Calculated properties

At the r2SCAN meta-GGA level, Pb5Sn3Se8 [R-3m, rhombohedral] (cell parameters taken from Cd5Sn3Se8) shows a minimum optical phonon frequency ω_min at the Γ point (imaginary modes negative) of 33.81 cm⁻¹.

According to PET-MAD-S 1.6+D3(BJ) (machine-learned potential), NaLi2Zr3Rh3Sn3 [Imm2, orthorhombic] (under 9 GPa pressure) has a minimum optical phonon frequency ω_min at the Γ point (imaginary modes negative) of 87.66 cm⁻¹.

At the HSE06 hybrid DFT level, YNiAuZn [R3m, rhombohedral] (+0.75% (0001) biaxial strain) shows a minimum optical phonon frequency ω_min at the Γ point (imaginary modes negative) of 87.32 cm⁻¹.

At the r2SCAN meta-GGA level, ScBi2SbS6 [P1] (-1.2% uniaxial strain along [001]) shows a minimum optical phonon frequency ω_min at the Γ point (imaginary modes negative) of 36.51 cm⁻¹, an orientationally averaged electronic relative permittivity εr,∞ of 9.071 and a direction-averaged n(0) of 3.012.

At the HSE06 hybrid DFT level, K2BaTa2O7 [I4/mmm, tetragonal] (under 16 GPa pressure) shows a minimum optical phonon frequency ω_min at the Γ point (imaginary modes negative) of 76.77 cm⁻¹.

At the DFT (PBEsol) level, Cd2SeTe [I-42d] shows a minimum optical phonon frequency ω_min at the Γ point (imaginary modes negative) of 37.00 cm⁻¹.

According to vdW-DF3-opt2, BS [Fmm2, orthorhombic] has a minimum optical phonon frequency ω_min at the Γ point (imaginary modes negative) of 191.2 cm⁻¹.

At the DFT (PBEsol) level, ZnO [R3m, rhombohedral] (+3% [0001] uniaxial strain) shows a minimum optical phonon frequency ω_min at the Γ point (imaginary modes negative) of 77.16 cm⁻¹.

According to r2SCAN meta-GGA, ScCoIr2B2 [Cccm, orthorhombic] (-2% (010) biaxial strain) has a minimum optical phonon frequency ω_min at the Γ point (imaginary modes negative) of -35.98 cm⁻¹.

At the DFT-LDA level, ZrGa2-type TiAl2 (shear strain of +6.75% between the [100] and [001] directions) shows a minimum optical phonon frequency ω_min at the Γ point (imaginary modes negative) of 222.3 cm⁻¹.

According to HSE06 hybrid DFT, KLaS2 [R-3m, rhombohedral] has a minimum optical phonon frequency ω_min at the Γ point (imaginary modes negative) of 91.02 cm⁻¹.

According to HSE06 hybrid DFT, ScZrZnCd [I4/mmm] (on the lattice of YZrZnCd) has a minimum optical phonon frequency ω_min at the Γ point (imaginary modes negative) of 75.60 cm⁻¹.

At the PET-OMat-S (machine-learned potential) level, MoNbCN [P2_1/m, monoclinic] shows a minimum optical phonon frequency ω_min at the Γ point (imaginary modes negative) of 109.1 cm⁻¹.

According to SevenNet-l3i5 (machine-learned potential), Ag2CdSiTe4 [I-42m] has a minimum optical phonon frequency ω_min at the Γ point (imaginary modes negative) of 27.01 cm⁻¹.

At the DFT (PBEsol) level, RuPSe [P21/c] (+0.75% biaxial strain in the (001) plane) shows a minimum optical phonon frequency ω_min at the Γ point (imaginary modes negative) of 132.6 cm⁻¹.

At the DFT (PBEsol) level, ordered Mg1.5Zn0.5SnO4 [R-3m, rhombohedral] shows a minimum optical phonon frequency ω_min at the Γ point (imaginary modes negative) of 141.2 cm⁻¹.

At the DFT (PBEsol) level, In2GeTe [I-42d] (-0.8% biaxial strain in the (001) plane) shows a minimum optical phonon frequency ω_min at the Γ point (imaginary modes negative) of 36.39 cm⁻¹.

According to r2SCAN meta-GGA, ZrSiO4 [I4_1/amd, tetragonal] (+3% (110) biaxial strain) has a minimum optical phonon frequency ω_min at the Γ point (imaginary modes negative) of 154.7 cm⁻¹, an orientationally averaged electronic relative permittivity εr,∞ of 3.935 and a direction-averaged n(0) of 1.984. Experiment gives unstrained ZrSiO4 (zircon, I41/amd) an electronic permittivity of 3.84 (above 10^12 Hz) and a refractive index of 1.923 (white light).

According to PET-OMAD-S (machine-learned potential), AgGaO2 [I-42d, tetragonal] has a minimum optical phonon frequency ω_min at the Γ point (imaginary modes negative) of 56.65 cm⁻¹.

According to DFT (PBEsol), ScZnIn2 [P4/mmm, tetragonal] has a minimum optical phonon frequency ω_min at the Γ point (imaginary modes negative) of 88.79 cm⁻¹, a phonon contribution to the basal-plane electrical resistivity at room temperature of 10.23 micro-ohm cm, a ρph(300 K) along c of 10.32 micro-ohm cm, an electron-phonon mass enhancement parameter λ of 0.227 and a mean free path le of conduction electrons at room temperature of 15.79 nm.

According to optPBE-vdW, cubic antiperovskite Sr3SnO (-1.6% [001] uniaxial strain) has a minimum optical phonon frequency ω_min at the Γ point (imaginary modes negative) of 80.17 cm⁻¹.

According to r²SCAN+D3(BJ), LaCu2BiO2Se2 [P4mm, tetragonal] has a minimum optical phonon frequency ω_min at the Γ point (imaginary modes negative) of 49.78 cm⁻¹.

According to DFT (PBEsol), Nb2PtAl3 [Cmmm] has a minimum optical phonon frequency ω_min at the Γ point (imaginary modes negative) of 68.56 cm⁻¹.

At the r2SCAN meta-GGA level, hcp Cd [P6_3/mmc, hexagonal] (under 6 GPa pressure) (remark: doubtful: the k-mesh, or the interpolation on it, may be too coarse) shows a minimum optical phonon frequency ω_min at the Γ point (imaginary modes negative) of 59.18 cm⁻¹, a phonon contribution to the basal-plane electrical resistivity at room temperature of 8.145 micro-ohm cm, a ρph(300 K) along c of 4.749 micro-ohm cm, an electron-phonon mass enhancement parameter λ of 0.383 and a mean free path le of conduction electrons at room temperature of 17.84 nm. Experimentally, Cd (P63/mmc) at ambient pressure has a resistivity of 6.82 μΩ cm (in the basal plane, 293 K). Experimentally, Cd (hcp, P63/mmc) at ambient pressure has an electron–phonon coupling constant of 0.38. Experimentally, Cd (hexagonal, P63/mmc) at ambient pressure has a resistivity of 7.79 μΩ cm (single crystal, along c, 273 K).